First-principles data

LDA predicts that the (001) surface plane of RhRu3 [Cmcm] (thickness t = 4.3 Å) (remark: doubtful: it includes the strain energy of another functional's geometry) has a γ_surf of 3.0 J/m^2. PBE+D3(BJ) gives an ultrathin sheet of SnZrHfSe6 [Cm] (1L) a mean NN distance of 2.657 angstrom, an out-of-plane distance between the outermost atoms of 3.422 angstrom, a unit-cell edge length a of 3.767 angstrom and a b of 19.73 angstrom. r2SCAN predicts that the (11-20) surface plane of HgCdTe2 [P3m1] (thickness t = 11.5 Å) has a mean NN distance of 2.798 angstrom, a z_max − z_min of the slab's atomic positions of 9.661 angstrom and a minimum atomic pair distance r_min of 2.758 angstrom. PBE gives the (11-20) surface plane of WTaN2 [P-6m2] (thickness t = 5.8 Å) a work function of 4.5 eV. WC predicts that the (100) surface plane of Li3Cl2I [I4/mmm] (thickness t = 9.7 Å) (remark: doubtful: it includes the strain energy of another functional's geometry) has a γ_surf of 0.2 J/m^2. r2SCAN gives half-Heusler ZrCoSb [F-43m] a calculated band-gap energy of 1.2 eV. PBEsol predicts that the (001) surface plane of InTa4Te4Se4 [F-43m] (thickness t = 11.0 Å) has a work function of 4.6 eV. MACE-MPA-0 (machine-learned potential) predicts that a neutral O interstitial in wurtzite MgTe [P63mc] (36-atom cell, Mg-rich) has a defect formation enthalpy ΔHf of -1.4 eV. optB88-vdW predicts that the (110) surface plane of Pt3Ir [P4/mmm] (thickness t = 7.9 Å) has a work function of 5.9 eV. PBE predicts that the (010) surface of SnGeO4 [P21/c] (7.0 Å film) has an electron affinity (EA) of 6.4 eV. SevenNet-l3i5 (machine-learned potential) predicts that rhombohedral lithium niobate [R3c] has a formation energy per atom of -2.5 eV per atom. Measurements on it find a formation enthalpy of -1338 kJ/mol, or -2.774 eV/atom. vdW-DF-C09 predicts that a neutral In vacancy in InAlO3 [R32] (cell size N_atoms = 40) has a calculated largest eigenvalue gap in the neighborhood of the Fermi level of 2.110 eV and a calculated E_LUMO − E_HOMO of 0.051 eV. optB88-vdW gives Ga substituting for Al (site 3 of 6) in Ru4IrCu3Al6 [Amm2] (8.33% Ga) a DOS within ~0.4 eV of EF of 0.472 states/eV per atom. PBE gives the (001) surface plane of NaCl-type lutetium monosulfide (thickness t = 8.0 Å) a DOS within ~0.2 eV of EF of 0.299 states/eV per atom. r2SCAN predicts that PtNi3Ge2Si2 [Pm] has a DOS within ~0.4 eV of EF of 0.308 states/eV per atom. r2SCAN predicts that SnSi3C4 [Cm] has a formation energy per atom of 0.7 eV per atom.